TiN (100), bare, reaction [C5H8N]* + Ru(tmm)(CO)3 → [C5H8N]Ru(tmm)(CO)2* + CO (Ru(tmm)(CO)3 = tricarbonyl(trimethylenemethane)ruthenium) at a full inhibitor layer of pentanenitrile (bound by BuCN → C5H8N* + ½ H2; 2.8 per nm²), less one molecule per cell,, in-plane cell area 1.78 nm² | r2SCAN+rVV10 (remark: an unconfirmed saddle) | r‡(Ru–N) for the reacting atoms 2.92 Å | r‡(Ru–C) for the reacting atoms 2.70 Å